Computed values

formula; system; functional; remark; XPS chemical shift ΔEb of the O 1s level relative to its mean in the defect-free film [eV]
amorphous form of InGaZnO4; "O atom (neighbours Ga at 1.86 Å (which has 5 O), Ga at 2.01 Å (5 O), In at 2.11 Å (5 O); H at 2.21 Å; 2.21 Å from the defect) at an O vacancy holding one H (charge -1; as H on metal; the missing O was bonded to 1 In, 1 Ga and 1 Zn; nearest metals In at 1.5 Å, Ga at 1.6 Å, Ga at 2.6 Å, Ga at 3.5 Å and Ga at 3.6 Å)"; r2SCAN ΔSCF; "not checked against measurements; a learned potential made the glass; the structure isn't a minimum in HSE06; metals trap two of the electrons, and in HSE06 such forms are almost never as stable as charge +1; without the cell's charged background, about 0.2 eV higher per unit of positive charge"; -0.91